Calculations on barium bismuth phosphide (Ba6Bi3P) (P2_1/c) with r²SCAN shifted to the HSE06 gap + SOC yield a calculated absorption onset energy minus bandgap of 0.23 eV, a direct absorption edge (α = 10 μm⁻¹) of 1.49 eV, an α_dir(589 nm) of 32 per μm and a limiting efficiency of a 0.5-micrometre-thick solar cell based on the direct absorption spectrum of 20.4 %.

Calculations on Ca5LaZn6 intermetallic (Cmmm) with r2SCAN yield a minimum Ca–Zn interatomic distance of 3.14 Å and a minimum La–Zn interatomic distance of 3.16 Å.

Calculations on SrAu2Ga (R-3m) with r2SCAN yield a DOS at the Fermi level (SOC included) of 0.38 per eV per atom.

With r2SCAN, we obtain for calcium manganese niobium nitride (CaMnNb2N4) (Cmcm) a log-log slope of magnetic moment versus volume of 1.60 and a bulk modulus of 196 GPa.

Calculations on Sc2AgAl8 intermetallic (P4/mmm) with r2SCAN yield an ε2 at 0.5 eV excluding the intraband (Drude) term of 49, an ε2 at 0.75 eV excluding the intraband (Drude) term of 43, an ε2 at 1 eV excluding the intraband (Drude) term of 28, an ε2 at 1.25 eV excluding the intraband (Drude) term of 29, an ε2 at 1.5 eV excluding the intraband (Drude) term of 25 and an ε2 at 2 eV excluding the intraband (Drude) term of 28.

With r²SCAN+rVV10, we obtain for BaSrOTe (P4/nmm) a calculated electronic band gap of 1.92 eV.

With r2SCAN, we obtain for KCaBO3 (C2/m) a volume per atom of 14.6 A^3/atom.

With r²SCAN+U, we obtain for thulium cobaltite (Pnma) a me*[100] of 1.0 m_0, an electron effective mass along [001] of 1.0 m_0 and an effective mass of electrons along the crystallographic b axis of 20 m_0.